First-principles data

Within PET-OMat-S (machine-learned potential), TiNbMn₃Fe [Cmc2₁] is found to have a mean atomic volume of 12.8 A^3/atom.
As measured, Ag (Fm-3m) has a mean surface energy of 1.14 J/m² (crystal-vapour). The (11-20) surface of Ag [R-3m] (4.3 Å film) was studied in SCC-DFTB (tight binding), where its E_surf equals 1.24 J m⁻².